Relaxed structures from a DFT study of the ligand transfer F* + TaCl5 → Cl* + TaFCl4, which hands Cl to a top Li atom (originally bonded to 5 F) on LiF(100)

They can include metastable forms and reference structures, such as a clean host or a free molecule. Learned potentials proposed many of the starting structures, and made any amorphous part.

A slab (Cl5F75Li75Ta), relaxed in r2SCAN+rVV10 with the first 60 atoms held:
156
Lattice="11.5842 0 0 -5.4514 10.2214 0 0 0 27.5" pbc="T T F"
F 0 0 6
F 2.726 0.682 6
F 5.452 1.363 6
F 8.177 2.044 6
F -0.681 2.726 6
F 2.045 3.407 6
F 4.77 4.088 6
F 7.496 4.77 6
F -1.363 5.451 6
F 1.363 6.133 6
F 4.089 6.814 6
F 6.814 7.496 6
F -2.044 8.177 6
F 0.682 8.859 6
F 3.407 9.54 6
Li 7.155 0.34 6.057
Li 9.881 1.022 6.057
Li 1.022 1.703 6.057
Li 3.748 2.385 6.057
Li 6.473 3.066 6.057
Li 9.199 3.748 6.058
Li 0.341 4.429 6.057
Li 3.066 5.111 6.057
Li 5.792 5.792 6.057
Li -3.066 6.473 6.057
Li -0.341 7.155 6.058
Li 2.385 7.836 6.057
Li 5.111 8.518 6.057
Li -3.748 9.199 6.057
Li -1.022 9.881 6.058
Li 0 0 7.998
F 7.155 0.341 8.009
Li 2.725 0.681 7.998
F 9.881 1.022 8.008
Li 5.451 1.363 7.999
F 1.023 1.704 8.008
Li 8.177 2.044 7.998
F 3.748 2.385 8.009
Li -0.682 2.725 7.998
F 6.474 3.067 8.008
Li 2.044 3.407 7.998
F 9.2 3.748 8.008
Li 4.77 4.088 7.998
F 0.341 4.429 8.008
Li 7.495 4.77 7.998
F 3.067 5.111 8.009
Li -1.363 5.451 7.998
F 5.793 5.792 8.008
Li 1.363 6.133 7.998
F -3.066 6.474 8.008
Li 4.088 6.814 7.998
F -0.34 7.155 8.008
Li 6.814 7.495 7.998
F 2.385 7.837 8.009
Li -2.045 8.177 7.998
F 5.111 8.518 8.008
Li 0.681 8.858 7.998
F -3.747 9.199 8.008
Li 3.407 9.54 7.998
F -1.022 9.881 8.008
Li 7.152 0.343 9.993
F 2.72 0.672 9.995
Li 9.883 1.024 9.998
F 5.449 1.365 9.988
Li 1.019 1.703 9.997
F 8.178 2.046 9.99
Li 3.748 2.385 9.991
F -0.681 2.724 9.99
Li 6.477 3.067 9.998
F 2.048 3.406 9.988
Li 9.198 3.745 9.997
F 4.776 4.098 9.995
Li 0.345 4.427 9.993
F 7.495 4.782 10
Li 3.065 5.113 9.998
F -1.368 5.455 9.997
Li 5.786 5.782 9.988
F 1.365 6.134 9.991
Li -3.054 6.466 9.989
F 4.1 6.818 10
Li -0.339 7.157 9.998
F 6.814 7.496 9.975
Li 2.384 7.834 9.998
F -2.055 8.173 10
Li 5.099 8.526 9.988
F 0.68 8.858 9.99
Li -3.741 9.21 9.988
F 3.413 9.536 9.998
Li -1.021 9.878 9.998
F 6.135 10.21 9.999
Li 6.814 7.496 11.842
F 7.146 0.346 11.964
Li 2.729 0.687 11.983
F 9.88 1.02 11.974
Li 5.449 1.364 11.987
F 1.022 1.697 11.973
Li 8.175 2.048 11.989
F 3.748 2.385 11.957
Li -0.679 2.722 11.99
F 6.475 3.073 11.973
Li 2.047 3.405 11.987
F 9.201 3.751 11.974
Li 4.767 4.083 11.984
F 0.35 4.424 11.964
Li 7.495 4.78 12.016
F 3.073 5.114 11.973
Li -1.351 5.444 11.986
F 5.815 5.829 12.026
Li 1.368 6.133 11.989
F -3.1 6.494 12.026
Li 4.098 6.819 12.015
F -0.342 7.153 11.974
F 2.388 7.839 11.974
Li -2.053 8.174 12.014
F 5.145 8.498 12.026
Li 0.678 8.859 11.989
F -3.77 9.163 12.027
Li 3.397 9.547 11.986
F -1.028 9.877 11.972
Li 6.134 10.212 12.015
Li 7.144 0.347 13.93
F 2.75 0.721 13.946
Li 9.874 1.039 13.943
Li 1.017 1.72 13.943
Li 3.748 2.385 13.925
Li 6.479 3.049 13.942
Li 9.206 3.732 13.944
F 4.747 4.049 13.945
Li 0.353 4.423 13.931
Li 3.05 5.107 13.942
F -1.318 5.424 13.947
Li -0.323 7.158 13.943
Li 2.369 7.834 13.943
F 3.363 9.567 13.946
Li -1.005 9.884 13.943
F 5.459 1.358 13.974
F 8.176 2.056 13.978
F -0.68 2.714 13.978
F 2.037 3.412 13.976
F 7.493 4.791 13.968
Li 5.711 5.658 14.038
F 1.374 6.137 13.977
Li -2.927 6.391 14.036
F 4.108 6.821 13.968
F -2.063 8.17 13.968
Li 4.974 8.601 14.039
F 0.671 8.855 13.978
Li -3.668 9.334 14.036
F 6.137 10.201 13.968
F 6.813 7.499 14.772
Cl 5.609 5.491 16.663
Cl -2.764 6.293 16.663
Cl 4.807 8.704 16.664
Cl -3.564 9.504 16.663
Ta 6.814 7.498 16.838
Cl 6.813 7.498 19.109

A slab (ClF74Li75), relaxed in r2SCAN+rVV10 with the first 60 atoms held:
150
Lattice="11.5842 0 0 -5.4514 10.2214 0 0 0 27.5" pbc="T T F"
F 0 0 6
F 2.726 0.682 6
F 5.452 1.363 6
F 8.177 2.044 6
F -0.681 2.726 6
F 2.045 3.407 6
F 4.77 4.088 6
F 7.496 4.77 6
F -1.363 5.451 6
F 1.363 6.133 6
F 4.089 6.814 6
F 6.814 7.496 6
F -2.044 8.177 6
F 0.682 8.859 6
F 3.407 9.54 6
Li 7.155 0.34 6.057
Li 9.881 1.022 6.057
Li 1.022 1.703 6.057
Li 3.748 2.385 6.057
Li 6.473 3.066 6.057
Li 9.199 3.748 6.058
Li 0.341 4.429 6.057
Li 3.066 5.111 6.057
Li 5.792 5.792 6.057
Li -3.066 6.473 6.057
Li -0.341 7.155 6.058
Li 2.385 7.836 6.057
Li 5.111 8.518 6.057
Li -3.748 9.199 6.057
Li -1.022 9.881 6.058
Li 0 0 7.998
F 7.155 0.341 8.009
Li 2.725 0.681 7.998
F 9.881 1.022 8.008
Li 5.451 1.363 7.999
F 1.023 1.704 8.008
Li 8.177 2.044 7.998
F 3.748 2.385 8.009
Li -0.682 2.725 7.998
F 6.474 3.067 8.008
Li 2.044 3.407 7.998
F 9.2 3.748 8.008
Li 4.77 4.088 7.998
F 0.341 4.429 8.008
Li 7.495 4.77 7.998
F 3.067 5.111 8.009
Li -1.363 5.451 7.998
F 5.793 5.792 8.008
Li 1.363 6.133 7.998
F -3.066 6.474 8.008
Li 4.088 6.814 7.998
F -0.34 7.155 8.008
Li 6.814 7.495 7.998
F 2.385 7.837 8.009
Li -2.045 8.177 7.998
F 5.111 8.518 8.008
Li 0.681 8.858 7.998
F -3.747 9.199 8.008
Li 3.407 9.54 7.998
F -1.022 9.881 8.008
Li 7.154 0.341 9.99
F 2.722 0.674 9.997
Li 9.883 1.022 9.994
F 5.449 1.364 9.986
Li 1.022 1.703 9.995
F 8.177 2.045 9.986
Li 3.748 2.385 9.993
F -0.68 2.725 9.986
Li 6.474 3.066 9.994
F 2.047 3.406 9.986
Li 9.197 3.747 9.994
F 4.774 4.096 9.997
Li 0.342 4.429 9.99
F 7.492 4.78 10.002
Li 3.066 5.112 9.995
F -1.37 5.456 9.995
Li 5.787 5.784 9.997
F 1.364 6.133 9.987
Li -3.059 6.469 9.996
F 4.099 6.816 10.002
Li -0.342 7.157 9.995
F 6.814 7.495 9.993
Li 2.386 7.834 9.994
F -2.055 8.175 10.001
Li 5.104 8.522 9.996
F 0.68 8.859 9.987
Li -3.743 9.207 9.996
F 3.415 9.536 9.995
Li -1.022 9.88 9.995
F 6.137 10.211 10.002
Li 6.814 7.496 11.899
Li 0.002 0.001 12.016
F 7.155 0.341 11.963
Li 2.73 0.688 11.991
F 9.877 1.022 11.964
Li 5.452 1.362 11.982
F 1.029 1.708 11.968
Li 8.177 2.042 11.979
F 3.748 2.385 11.971
Li -0.68 2.728 11.979
F 6.468 3.062 11.968
Li 2.044 3.408 11.982
F 9.204 3.748 11.964
Li 4.767 4.082 11.991
F 0.341 4.43 11.964
Li 7.495 4.769 12.016
F 3.066 5.104 11.968
Li -1.359 5.449 11.987
F 5.806 5.814 12.032
Li 1.362 6.132 11.978
F -3.092 6.489 12.03
Li 4.088 6.813 12.015
F -0.34 7.151 11.965
F 2.384 7.841 11.965
Li -2.044 8.179 12.018
F 5.137 8.502 12.03
Li 0.683 8.86 11.979
F -3.761 9.177 12.031
Li 3.404 9.542 11.988
F -1.021 9.887 11.969
Li 7.16 0.339 13.925
Li 9.884 1.047 13.923
Li 1.007 1.736 13.926
Li 3.749 2.385 13.934
Li 6.491 3.035 13.927
Li 9.199 3.722 13.923
Li 0.336 4.433 13.925
Li 3.03 5.11 13.926
Li -0.323 7.169 13.924
Li 2.363 7.824 13.923
Li -0.987 9.881 13.927
F -0.012 0.07 13.959
F 2.745 0.715 13.991
F 5.464 1.355 13.978
F 8.185 2.027 13.971
F -0.687 2.743 13.971
F 2.032 3.415 13.978
F 4.75 4.055 13.992
F 7.511 4.701 13.959
F -1.341 5.437 13.985
Li 5.714 5.669 14.024
F 1.344 6.132 13.972
Li -2.95 6.398 14.02
F 4.022 6.794 13.959
F -1.978 8.197 13.959
Li 4.992 8.588 14.021
F 0.7 8.861 13.972
Li -3.673 9.325 14.023
F 3.386 9.554 13.984
Cl 6.814 7.496 15.064

A slab (Cl5F75Li75Ta), relaxed in r2SCAN+rVV10 with the first 60 atoms held:
156
Lattice="11.5842 0 0 -5.4514 10.2214 0 0 0 27.5" pbc="T T F"
F 0 0 6
F 2.726 0.682 6
F 5.452 1.363 6
F 8.177 2.044 6
F -0.681 2.726 6
F 2.045 3.407 6
F 4.77 4.088 6
F 7.496 4.77 6
F -1.363 5.451 6
F 1.363 6.133 6
F 4.089 6.814 6
F 6.814 7.496 6
F -2.044 8.177 6
F 0.682 8.859 6
F 3.407 9.54 6
Li 7.155 0.34 6.057
Li 9.881 1.022 6.057
Li 1.022 1.703 6.057
Li 3.748 2.385 6.057
Li 6.473 3.066 6.057
Li 9.199 3.748 6.058
Li 0.341 4.429 6.057
Li 3.066 5.111 6.057
Li 5.792 5.792 6.057
Li -3.066 6.473 6.057
Li -0.341 7.155 6.058
Li 2.385 7.836 6.057
Li 5.111 8.518 6.057
Li -3.748 9.199 6.057
Li -1.022 9.881 6.058
Li 0 0 7.998
F 7.155 0.341 8.009
Li 2.725 0.681 7.998
F 9.881 1.022 8.008
Li 5.451 1.363 7.999
F 1.023 1.704 8.008
Li 8.177 2.044 7.998
F 3.748 2.385 8.009
Li -0.682 2.725 7.998
F 6.474 3.067 8.008
Li 2.044 3.407 7.998
F 9.2 3.748 8.008
Li 4.77 4.088 7.998
F 0.341 4.429 8.008
Li 7.495 4.77 7.998
F 3.067 5.111 8.009
Li -1.363 5.451 7.998
F 5.793 5.792 8.008
Li 1.363 6.133 7.998
F -3.066 6.474 8.008
Li 4.088 6.814 7.998
F -0.34 7.155 8.008
Li 6.814 7.495 7.998
F 2.385 7.837 8.009
Li -2.045 8.177 7.998
F 5.111 8.518 8.008
Li 0.681 8.858 7.998
F -3.747 9.199 8.008
Li 3.407 9.54 7.998
F -1.022 9.881 8.008
Li 7.158 0.343 9.998
F 2.723 0.683 9.987
Li 9.877 1.022 9.997
F 5.452 1.365 9.991
Li 1.023 1.704 9.991
F 8.177 2.042 9.99
Li 3.751 2.385 9.997
F -0.679 2.724 9.987
Li 6.472 3.064 9.998
F 2.05 3.417 9.995
Li 9.204 3.745 9.992
F 4.769 4.1 10
Li 0.34 4.432 9.997
F 7.49 4.773 9.997
Li 3.061 5.1 9.988
F -1.361 5.453 9.99
Li 5.805 5.784 9.988
F 1.374 6.137 10
Li -3.064 6.476 9.998
F 4.089 6.814 9.974
Li -0.342 7.152 9.998
F 6.804 7.492 10
Li 2.373 7.843 9.989
F -2.046 8.176 9.99
Li 5.118 8.529 9.988
F 0.687 8.855 9.997
Li -3.746 9.196 9.997
F 3.409 9.529 10
Li -1.026 9.883 9.993
F 6.128 10.212 9.995
Li 4.088 6.816 11.843
Li 0.004 0.006 11.984
F 7.155 0.338 11.974
Li 2.722 0.683 11.987
F 9.881 1.016 11.972
Li 5.45 1.367 11.988
F 1.022 1.704 11.956
Li 8.18 2.04 11.989
F 3.748 2.392 11.973
Li -0.678 2.724 11.987
F 6.475 3.07 11.974
Li 2.041 3.402 11.984
F 9.209 3.742 11.964
Li 4.77 4.098 12.014
F 0.347 4.433 11.973
Li 7.508 4.763 11.986
F 3.089 5.148 12.025
Li -1.358 5.451 11.989
F 5.759 5.813 12.026
Li 1.373 6.135 12.014
F -3.068 6.472 11.974
F -0.339 7.157 11.974
Li 6.806 7.493 12.01
F 2.42 7.816 12.025
Li -2.049 8.178 11.989
F 5.089 8.481 12.026
Li 0.67 8.866 11.986
F -3.754 9.196 11.973
Li 3.409 9.53 12.015
F -1.032 9.886 11.964
F 0.024 0.04 13.944
Li 7.149 0.357 13.943
Li 9.876 1.039 13.943
Li 1.023 1.704 13.925
Li 3.753 2.369 13.942
Li 6.48 3.05 13.943
F 2.021 3.368 13.944
Li 9.211 3.741 13.932
Li 0.324 4.426 13.943
F 7.541 4.743 13.946
Li -3.049 6.476 13.943
Li -0.358 7.153 13.943
F 0.637 8.886 13.945
Li -3.731 9.202 13.942
Li -1.033 9.888 13.929
F 2.733 0.677 13.975
F 5.45 1.374 13.976
F 8.179 2.033 13.978
F -0.688 2.73 13.975
F 4.767 4.109 13.968
Li 2.987 4.977 14.036
F -1.352 5.455 13.979
Li 5.931 5.71 14.037
F 1.383 6.14 13.967
F 6.796 7.489 13.971
Li 2.248 7.919 14.037
F -2.054 8.173 13.978
Li 5.192 8.652 14.037
F 3.411 9.52 13.968
F 4.087 6.815 14.771
Cl 2.883 4.807 16.661
Cl 6.094 5.61 16.662
Cl 2.081 8.02 16.662
Cl 5.292 8.821 16.662
Ta 4.087 6.814 16.837
Cl 4.086 6.815 19.109
